1. [Zn(H2PO4)2(H2O)3] (solvent: water), trigonal bipyramidal, singlet, ligand bound by 2 phosphoryl O, protonated at phosphoryl O ×4; ligand, in any protonation state: phosphate: B3LYP-D4/C-PCM with no outer waters highest harmonic frequency 3824 cm⁻¹
2. oxygen vacancy (V_O) in the vicinity of the HfO2/GaN(0001) interface, 2.5 Å into amorphous HfO2 from interface 1 (Ga face, (0001), of GaN), site bonded to 3 Hf: HSE06 (remark: one site in one model; the defect moves or rebonds away from this site) spin-only total magnetic moment of the supercell, charge state 0 0.00 Bohr magnetons, minimum Hf–Hf distance across the vacancy (q = 0) 3.49 angstrom
3. Ti3Rh2In3 (space group P-62m), r²SCAN geometry: HSE06 Fermi velocity averaged over the Fermi surface 4.29 ×10⁵ m/s
4. OH-terminated amorphous SiO2 (4.1 OH nm⁻²), reaction O-H* + Mo(NMe2)4 → O-Mo(NMe2)3* + HNMe2 (Mo(NMe2)4 = tetrakis(dimethylamido)molybdenum) at a full inhibitor layer of (dimethylamino)trimethylsilane (bound by SiMe3(NMe2) + H* → SiC3H9* + C2H7N; 2.8 per nm²), less one molecule per cell,, 1.45 nm² supercell, gas pressure 10 Pa: transition-state theory on r2SCAN+rVV10 (remark: not checked against measurements; from a constrained structure, not a true saddle; its electronic state is in doubt; one patch of a glass that a learned potential made; the slab has a lower form; with estimated vibrations) log10 of the net rate per site in s⁻¹ at 150 °C, for this reaction in the absence of competing ones -8.8, log10 of the net rate per site in s⁻¹ at 250 °C, for this reaction in the absence of competing ones -8.1, log10 of the net rate per site in s⁻¹ at 350 °C, for this reaction in the absence of competing ones -7.6
5. amorphous indium gallium zinc oxide with an atomic ratio of In:Ga:Zn = 10:1:1, Ga atom (bonded to 5 O; 3.07 Å from the defect) at interstitial H (charge -1; as H on metal; nearest metals In at 1.8 Å, In at 1.9 Å, Ga at 3.1 Å, Ga at 3.3 Å and In at 3.3 Å): r2SCAN (remark: such values missed their lab check; a learned potential made the glass; usually not the lowest form at this charge; includes a lasting rearrangement of the glass) nuclear quadrupole coupling constant C_Q of ⁷¹Ga -9.1 MHz, EFG asymmetry parameter η 0.51
6. zinc blende AlSb, Si incorporated on the Sb sublattice, charge state -1, free-carrier scattering neglected, defect concentration 1 × 10²⁰ cm⁻³: r2SCAN + T-matrix and Boltzmann transport (remark: this method missed its lab check on dopants that give free carriers) κ_L (300 K, defect mass perturbation only) 33.5 W/m·K
7. diamond cubic Si, As–C defect pair (As(Si)–C(Si)), charge -1, C3v symmetry, local vibrational mode: the only one, 2-fold degenerate: PBEsol at r2SCAN's lattice harmonic wavenumber for a supercell of 64 lattice sites with single-k-point sampling 790 cm⁻¹
8. Y-substituted polar orthorhombic Hf0.5Zr0.5O2 with Y on 12.5% of cation sites and 3.12% of the O sites vacant to compensate it, (001) film, +2% biaxial strain, Hf14Zr14Y4O62 SQS cell, single domain, axis 1 = long axis, axis 3 ∥ P (fluorite reference): PBEsol (remark: not checked against measurements) elastic stiffness C44 68 GPa, elastic stiffness C55 52 GPa, elastic stiffness C66 82 GPa
9. substrate-free (-201) film of beta-Ga2O3 (C2/m) made up of 6 cationic layers, indexing cell 12.2 × 3.0 × 5.8 Å, surface cell 2×1, NH3 coverage per face: 2 per 45 Å²: r2SCAN+rVV10 (remark: not checked against measurements; sensitive to the arrangement of H; the k-mesh can miss a band edge) energy from the valence band maximum to the vacuum level (average of both surfaces) 4.52 eV, mean of the top- and bottom-surface EAs 1.44 eV, calculated VBM–CBM gap (counting any surface states) 3.09 eV
10. clean Ru(0001) surface, reaction Hf(NMe2)4 → C8H23HfN4* + H* (by C-H scission; Hf(NMe2)4 = tetrakis(dimethylamido)hafnium) at a full inhibitor layer of ethanethiol (bound by EtSH → C2H5S* + ½ H2; 6.3 per nm²), 1.57 nm² supercell, gas pressure 10 Pa: transition-state theory on r2SCAN+rVV10 (remark: not checked against measurements; with estimated vibrations) Arrhenius activation energy of the surface reaction starting from the adsorbed state at 250 °C 2.62 eV, log10(A / s⁻¹) for the reaction from the adsorbed state at 250 °C 8.6, log10 of the rate constant from the adsorbed state in s⁻¹ at 250 °C -16.7, lg of the reactive collision probability at the surface at 250 °C -30.2
11. (La, V) co-doped rutile TiO2 with 1 La and 1 V on Ti sites in 8 formula units, most stable of the configurations tested, unstressed P1 structure, axes as in ideal rutile with a ≤ b: PBEsol on r2SCAN+rVV10 geometries (remark: not checked against measurements; the rutile cell is partly reconstructed) mean Ti Born charge Z* parallel to a 5.21 e, average Ti Born charge Z* parallel to b 5.23 e, mean Born effective charge Z*_cc of Ti 6.11 e, mean La Born charge Z* parallel to a 4.35 e, average La Born charge Z* parallel to b 4.19 e, mean Born effective charge Z*_cc of La 5.79 e
12. aqueous [ZrF3(OH)2(H2O)]⁻, octahedral, singlet: ωB97M-V/SMD//B3LYP-D4 with no outer waters IAO-derived charge on the zirconium atom 1.79 e, mean partial charge per fluorine ligand in the intrinsic atomic orbital basis -0.63 e, net charge on the water ligand from IAO population analysis 0.15 e, average intrinsic atomic orbital (IAO) charge per OH ligand -0.52 e, q_IAO(most positive H) 0.433 e
13. bare Co(0001) surface, ordered monolayer of the phosphonic acid C2H7O3P (R-PO(OH)2 → RPO3H* + ½ H2, R = ethyl), packing density 3.81 molecules/nm², 1 per supercell: r2SCAN+rVV10 on rev-vdW-DF2 geometries (remark: this kind of calculation missed its lab check; such changes were mostly too negative) overlayer-induced change in work function ΔW -1.65 eV
14. melt-quenched amorphous InGaZnO4 (quench rate 3 K/ps), In atom (neighbours O at 2.07, 2.08, 2.14, 2.21, 2.38 and 2.38 Å; nearest metal Zn at 3.07 Å; 2.69 Å from the defect) at interstitial H (charge +1; as a hydroxyl; nearest metals Ga at 2.5 Å, Ga at 2.5 Å, In at 2.7 Å, In at 2.7 Å and In at 3.0 Å): r2SCAN (remark: such values missed their lab check, which had only other elements; a learned potential made the glass) nuclear quadrupole interaction constant C_Q(¹¹⁵In) 291 MHz, EFG asymmetry parameter η 0.28
15. substitutional chlorine impurity (Cl_O) in an amorphous oxide of In and Ga in the atomic ratio 3:1, O site, first-shell In at 2.15, 2.16, 2.17 and 2.21 Å in the undefected cell: HSE06 (relaxed in HSE06) (remark: a learned potential made the glass; not checked against measurements; one site in one model) energy change on filling the oxygen vacancy from ½Cl2 (charge 0 before and +1 after, Fermi level at the conduction band edge, negative if favourable) -1.37 eV
16. amorphous Al2O3 with 7.2 OH per nm², reaction O-H* + MoO2Cl2 → O-MoO2Cl* + HCl at a full inhibitor layer of butyl(dimethylamino)dimethylsilane (bound by SiMe2(nBu)(NMe2) + H* → SiC6H15* + C2H7N; 2.7 per nm²), less one molecule per cell,, 1.11 nm² cell, gas at 10 Pa: transition-state theory on rev-vdW-DF2//r2SCAN+rVV10 (remark: not checked against measurements; one patch of a glass that a learned potential made; the reference layer relaxed to a lower form; the slab has a lower form; with estimated vibrations) Arrhenius activation energy of the surface reaction starting from the adsorbed state at 400 °C 0.85 eV, log10 of the rate constant from the adsorbed state in s⁻¹ at 400 °C 6.9, log10 of the backward rate constant (s⁻¹) at 400 °C 9.0, lg of the reactive collision probability at the surface at 400 °C -6.0
17. gas-phase reaction SiEt3 → SiEt2 + Et: a collision-limit estimate on ωB97M(2)//PBE0-D3(BJ) (remark: not checked against measurements) log10(k∞,max/s⁻¹) at 200 °C -7.5, log10(k∞,max/s⁻¹) at 300 °C -2.7, log10(k∞,max/s⁻¹) at 400 °C 0.6
18. wurtzite ZnO (space group P63mc), interstitial Cr (Cr(i)) diffusion, path: the lowest for long-range travel within one plane, charge +3: PBEsol (remark: the supercell may bias an open shell's anisotropy; not checked against measurements) lowest principal component of the activation elastic dipole tensor, transition state minus the orientation average of the ground state (positive if the crystal expands) 3.8 eV, middle eigenvalue of ΔP = P_saddle − ⟨P_ground state⟩, with ⟨ ⟩ the average over orientations (positive for lattice expansion) 7.7 eV, largest principal value of the saddle-point elastic dipole tensor relative to the orientationally averaged ground-state dipole tensor (positive for lattice expansion) 10.4 eV
19. the reaction cyclo[CH(SiCl2)CHCHCHCH]* → (Cp)* + SiCl2* on Si-terminated tetragonal MoSi2(112): RPBE//rev-vdW-DF2 (remark: the surface itself rearranges) forward activation barrier from the adsorbed reactant 1.10 eV
20. gas-phase dissociative ionization e⁻ + MgCl(OiPr) → Mg(OiPr) + Cl⁺ + 2 e⁻: r2SCAN-D4//ωB97X-D3(BJ) (remark: not checked against measurements) 0 K thermochemical threshold energy 17.74 eV
21. monoclinic ZrO2, F incorporated on the O sublattice, charge +1, at a 3-fold site of O, C1 symmetry, atom: the defect's F, with 3 Zr and 2 O as neighbours: r2SCAN highest single-atom vibrational wavenumber with all other atoms frozen 456 cm⁻¹, ν̃_E (intermediate-stiffness axis, all other atoms fixed) 342 cm⁻¹, Einstein-oscillator wavenumber ν̃_E for one atom vibrating along its axis of smallest force constant in an otherwise rigid lattice 196 cm⁻¹
22. pristine W(110) compared with an amorphous Si3N4 surface carrying 4.3 NH2 and 4.3 NH groups per nm², initial uptake of Mo(C6H6)2 after the inhibitor acetic acid (100 Pa; a full layer wherever it stays), precursor pressure of 10 Pa: transition-state theory on rev-vdW-DF2//r2SCAN+rVV10 (no better than guessing on published processes) (remark: this method missed its lab check on sticking probabilities; first steps on ideal surfaces, not a film's selectivity; one patch of a glass that a learned potential made; the slab has a lower form; this approach missed its lab check on selectivity; uptake on Si3N4 is rough; uptake on W(110) is rough) decadic logarithm of the uptake rate ratio r(W(110))/r(Si3N4) at 250 °C -10.6, decadic logarithm of the uptake rate ratio r(W(110))/r(Si3N4) at 350 °C -9.4
23. the reaction Ir(EtCp)* + H* → Ir* + EtCpH* on Ir(211), EtCpH: 1-ethylcyclopentadiene: rev-vdW-DF2 (remark: the saddle is only one stage's, and another may be higher; DFT didn't follow the whole path) length of the breaking Ir-C bond in the transition state 2.16 angstrom, C-H separation at the saddle point for the nascent bond 1.51 angstrom, magnitude of the imaginary vibrational wavenumber at the saddle point, slab kept rigid 763 cm⁻¹, net Bader charge of the adsorbate at the transition state 0.05 e, ZPE correction to E_a,fwd -0.06 eV
24. hydroxylated monoclinic HfO2(-111), with 2.3 terminal OH and 2.3 bridging OH per nm², C atom (in C5HF6O2; bonded to H and 2 C) of reacted hexafluoroacetylacetone (enol) (split into C5HF6O2 (on Hf) and H (on O)), coverage 0.76 per nm²: r2SCAN on r2SCAN+rVV10 geometries (remark: other products may be lower) Q_Bader of C (ground state) 0.05 e, Bader charge on C in the core-hole state, including the charge of the hole -1.21 e, extra electrons in the adsorbate's Bader volumes with the core hole relative to the ground state (overestimate of charge transfer) 0.15
25. wurtzite GaN(0001) slab between two MoSi2(110) contacts held at equal potential, 8 cation planes thick, tetragonal MoSi2 strained to fit the film, single domain: r2SCAN+rVV10 (remark: not checked against measurements) avg. out-of-plane polar cation–anion offset (bulk) 0.64 angstrom
26. Cl⁻ + InI2⁺ ion-pair channel of gas-phase InClI2 under electron impact: CCSD(T)//ωB97X-D3(BJ) (remark: not checked against measurements) 0 K thermochemical threshold energy 7.46 eV
27. amorphous indium gallium zinc oxide with an atomic ratio of In:Ga:Zn = 4:2:3, In atom (bonded to 6 O; 3.79 Å from the defect) at an O vacancy holding one H (charge -1; as H on metal; the missing O was bonded to 1 In, 1 Ga and 1 Zn; nearest metals Ga at 1.4 Å, In at 1.8 Å, Zn at 2.2 Å, In at 3.2 Å and Zn at 3.3 Å): r2SCAN (remark: such values missed their lab check, which had only other elements; a learned potential made the glass; it may ionize in a larger cell; metals trap two of the electrons, and in HSE06 such forms are almost never as stable as charge +1) nuclear quadrupole interaction constant C_Q(¹¹⁵In) 230 MHz, EFG asymmetry parameter η 0.51
28. Mo(110) surface carrying 3.6 adsorbed chlorine atoms per nm², with no termination before adsorption, 0.84 nm² surface cell: r2SCAN+rVV10 q_Cl from Bader charge analysis, averaged over added Cl with 3 Mo in the first coordination shell -0.65 e, mean Cl-Mo bond length for added chlorine bonded to 3 Mo 2.554 angstrom
29. bare, unpassivated NiSi(010) (space group No. 62, Pnma setting, b shortest), Cl atom (bonded to Si of the surface; one of 2 alike) of reacted TaCl5 (split into Cl3Ta (on Ni and Si) and 2 × Cl (on Si)), at a coverage of 0.89/nm²: r2SCAN+rVV10 (remark: the thin slab distorts; the surface is metastable, as it has a lower form; other products may be lower) Cl(adsorbate)-Si(surface) bond distance 2.09 angstrom, vertical distance above the highest heavy atom of the adsorbate-free surface 2.0 angstrom
30. TiN/Mo(110) interface with a thin melt-quenched TiN layer on bcc Mo, 45×10¹⁸ atoms/m² layer, arithmetic mean of 2 samples, lateral supercell area 112 Å²: r2SCAN (remark: not checked against measurements; a learned potential made the layer; so thin a layer can crystallize, which makes the result depend on the cell) fraction of reflected electrons with conserved in-plane wavevector 0.28, probability of electron reflection into another band 0.43
31. (Gd, Nb)-codoped t-Hf0.5Zr0.5O2 (P42/nmc) with dopants on 12.5% and 12.5% of cation sites, respectively, zero pressure, one Hf12Zr12Gd4Nb4O64 SQS: r2SCAN+rVV10 mean net Bader charge of Gd 2.23 e, mean net Bader charge of Hf 2.74 e, mean net Bader charge of Zr 2.70 e, mean net Bader charge of Nb 2.83 e, mean net Bader charge of O -1.34 e
32. indium zinc oxide (amorphous, 1 In per 3 Zn), In atom (bonded to 6 O; 3.36 Å from the defect) at interstitial H (charge +1; as a hydroxyl; nearest metals Zn at 2.5 Å, Zn at 2.5 Å, Zn at 2.6 Å, Zn at 2.6 Å and Zn at 2.6 Å): r2SCAN (remark: such values missed their lab check, which had only other elements; a learned potential made the glass; includes a lasting rearrangement of the glass) nuclear quadrupole interaction constant C_Q(¹¹⁵In) -180 MHz, EFG asymmetry parameter η 0.20